Calculated properties

PBE0-D3(BJ)/SMD//B3LYP-D4 run on the aqueous oxidation of the Ge-Ge bond of Ge(OH)3-GeH3 (a cluster model of germanium) by H2O2 with NH3, 3 further explicit waters, etchant at 1 mol/L, its parts already together, multistep oxidation (remark: this method missed its lab check; the change with temperature is unreliable; ωB97M-V's barriers for Ge and SiGe are far above those from measured etch rates) finished: per-bond log10 TST rate (rate in s⁻¹) for 1 M preassociated etchant at T = 80 °C = -1.8
r2SCAN run on α-quartz SiO2 (#154), aluminum replacing silicon adjacent to interstitial fluorine, total magnetic moment 1 μB for q = +1 and 0 μB for q = 0 (remark: the same atoms are lower as another defect; one charge would lose its carrier to a band; depends on the cell's size; this method missed its lab check) finished: charge-state transition level (0/+) referenced to the VBM = -0.18 eV, charge-state transition level (0/+) under the CBM = 6.79 eV
r2SCAN ΔSCF on r2SCAN+rVV10 geometries run on bare β-Si3N4(0001), Si atom (in C6H14NSi; bonded to 2 H and N, and to N of the surface) of reacted SiH3(NiPr2) (split into C6H14NSi (on N and Si), H (on Si) and 2 × H (on N)), coverage 0.67 per nm² (remark: its lab check passed, but had no case like this; the surface is metastable, as it has a lower form; other products may be lower) finished: Si 2p3/2 binding energy (referenced to the vacuum level of the adsorbate-free surface, calibrated to one measured line) = 106.49 eV, Si 2p3/2 binding energy shift relative to the substrate peak = -0.32 eV, ΔBE_initial(Si 2p3/2) vs. substrate peak = -0.59 eV, screening component of the substrate-referenced silicon 2p3/2 binding-energy shift = 0.27 eV
HSE06 run on α-Al2O3, technetium replacing aluminum, charge +2, spin 1, about C1 symmetry, nucleus: O with 1 Tc at 1.87 Å and 3 Al at 1.91 to 2.11 Å, 1.87 Å from the atom with the most spin finished: ¹⁷O A_iso = -1.23 MHz, anisotropic part b of the ¹⁷O hyperfine interaction (A∥ = a_iso + 2b) = -7.32 MHz, ∫(ρ↑ − ρ↓) dV over the atom's Voronoi cell = 0.080 electrons, local s-channel spin population (PAW-sphere projection) = 0.001 electrons, integrated p spin density inside the atomic PAW sphere = 0.046 electrons
harmonic transition-state theory on rev-vdW-DF2 run on Al(CH3)2ClI* → Al(CH3)2I* + Cl* on Al/Cu-terminated θ-CuAl2(101) (remark: this method missed its lab check on barriers; an adsorbate has partly split) finished: log10(k_rev/s⁻¹) at 300 °C, per site at unit coverages = 8.0
rev-vdW-DF2 run on N2O(ads) → N2(ads) + O(ads) on Mo(110) at a C6H6 precoverage of 1.7 nm⁻², 1.75 nm² surface supercell (remark: not checked against measurements; an adsorbed state may be short-lived; it may split as it lands) finished: surface reaction energy ΔE, each adsorbate in its own cell = -3.20 eV
HSE06 run on V_N near the interfaces of SiO2 on polar-terminated Al0.25Ga0.75N, 0.7 Å into the Al0.25Ga0.75N from interface 2, the N face, (000-1), of Al0.25Ga0.75N against SiO2, at a site bonded to 1 Al + 2 Ga + 1 Si (remark: one site in one model; the defect moves or rebonds away from this site; its rebonding leaves an atom further out short of a bond; this method missed its lab check) finished: 29Si isotropic hyperfine interaction at the main spin-bearing atom, charge state +2 = -974.9 MHz
RPBE//rev-vdW-DF2 run on reaction 1/2 [Cu(iPr-amd)]2(g) + 1/2 Al(C2H5)3(g) → Cu(s) + 1/2 Al(iPr-amd)(C2H5)2(g) + 1/2 HiPr-amd(g) + 1/2 C2H4(g), HiPr-amd: N,N'-diisopropylacetamidine, iPr-amd: N,N'-diisopropylacetamidinate (remark: this method missed its lab check, putting depositions too far uphill) finished: reaction energy (electronic) = -0.96 eV, Gibbs free energy change at 200 °C for gaseous reactants and products each at 1 bar = -1.38 eV, Gibbs free energy change at 300 °C for gaseous reactants and products each at 1 bar = -1.47 eV, Gibbs free energy change at 400 °C for gaseous reactants and products each at 1 bar = -1.55 eV
r2SCAN run on CuAu-type In0.5Ga0.5As, beryllium replacing gallium adjacent to interstitial hydrogen, In and Ga in alternate (001) planes (the real alloy is mostly random), charge 0, Cs symmetry, local vibrational mode: the highest of 6, mainly a stretch of As-H (remark: the cell may be too small) finished: harmonic vibrational frequency = 2037 cm^-1, harmonic vibrational frequency (64-site supercell, single k-point) = 2037 cm^-1, wavenumber ν̃ in the harmonic approximation for ²H on the defect's H site = 1450 cm^-1
ωB97M-V/C-PCM//B3LYP-D4 run on the aqueous cleavage of the W-O bond of WO2(OH)-OWO2OH (a cluster model of WO3) by HF, 2 further explicit waters, etchant at 1 mol/L, a path on which the metal first binds the new group (remark: this method missed its lab check; the change with temperature is unreliable; a lower path may exist; rough, as its top isn't a saddle; the metal has fewer neighbors than in many solids, so may react far more easily than its film; the metal may hold too few waters; ωB97M-V's barriers on metals are below measured ones; forms with a further bridge, which can be much lower, were left out) finished: log10 of the per-bond transition state theory rate in s⁻¹ at 80 °C in 1 M etchant = 5.3
r2SCAN ΔSCF on HSE06 geometries run on SiO2 on the polar faces of GaN, N atom (bonded to 1 Ge at 1.89 Å and 3 Ga at 1.91 to 1.98 Å; bonded to the added Ge; 1.6 Å into the GaN from the interface at the Ga face (0001) of GaN) at a Ga dangling bond (backed by three N) with Ge in place of the Ga (charge +1; spin moment 1 μB; 0.7 Å into the GaN from the interface at the Ga face (0001) of GaN) in a stack (remark: atoms' shifts narrowly missed their lab check; one small model of the interface; the mean of any spin-split line) finished: N 1s XPS peak shift towards higher binding energy from the mean peak position inside defect-free GaN = 0.50 eV
r2SCAN run on titanium carbide TiC (#225), interstitial phosphorus, P_C plus the kicked-out C atom, p_P2 = 1 bar, competing compounds not considered (remark: not checked against measurements; the lowest interstitial has a host atom off its site, which may take a high barrier to reach; in the undisturbed crystal it would dissolve less, bind to vacancies more strongly and perhaps move faster) finished: log10 of the equilibrium concentration of dissolved P in atoms per host atom at 100 °C = -48.3, log10 of the equilibrium concentration of dissolved P in atoms per host atom at 400 °C = -28.5, log10 of the equilibrium concentration of dissolved P in atoms per host atom at 800 °C = -19.3
HSE06 on r2SCAN geometries run on amorphous InZnO_x (In/Zn = 1/2), In atom (bonded to 5 O; 2.79 Å from the defect) at an O vacancy (charge +2; the missing O was bonded to 2 In and 2 Zn; nearest metals Zn at 2.2 Å, Zn at 2.7 Å, In at 2.8 Å, In at 3.0 Å and Zn at 3.1 Å) (remark: such values missed their lab check, which had only other elements; a learned potential made the glass) finished: ¹¹⁵In nuclear quadrupole coupling constant (C_Q) = -135 MHz
RPBE ΔSCF on r2SCAN+rVV10 geometries run on bare TiSi2 (001) substrate (C54 phase), C atom (bonded to 3 F, and to Si of the surface) of intact adsorbed CF3, adsorbed at a surface density of 0.64 × 10¹⁴ per cm² (remark: not checked against measurements; the thin slab distorts; the surface is metastable, as it has a lower form) finished: shift in C 1s core ionisation energy (binding energy plus adsorbate-free surface work function) relative to carbon attached to 4 H in CH4 gas = 3.24 eV
LAK on r2SCAN geometries run on amorphous GaZnO_x (Ga/Zn = 1/1), O atom (bonded to 2 Ga and 2 Zn; to 2 Ga and 1 Zn without the defect; 3.93 Å from the defect) at interstitial H (charge +1; as a hydroxyl; nearest metals Ga at 2.4 Å, Ga at 2.4 Å, Zn at 2.5 Å, Zn at 2.6 Å and Zn at 2.9 Å) (remark: such values missed their lab check; a learned potential made the glass) finished: oxygen-17 quadrupolar coupling C_Q = 2.37 MHz
optB88-vdW//rev-vdW-DF2 run on H2 adsorbed on Si-terminated Mo3Si(110) precovered with 8.9 Cl per nm², 1.35 nm² cell (remark: the same calculation in rev-vdW-DF2 missed its lab check on clean surfaces) finished: energy of adsorption (negative = exothermic) = -0.07 eV